First-principles data

Task: estimate the DFT (r2SCAN) result for monoclinic Sn3Ca2O8 in C2/m.
Answer: me* (DOS) 0.38 m_0, effective conduction band density of states (300 K) 5.8e+18 cm^-3, splitting between the lowest and second-lowest conduction bands 3.26 eV, mh* 6.5 m_0, valence-band density-of-states effective mass 14 m_0 and effective density of states at the valence band edge at room temperature 1.3e+21 cm^-3

Q: What does DFT (r2SCAN) give for orthorhombic PdLi2TeO6 in Pnn2?
A: The ΔHf is -1.3 eV/atom.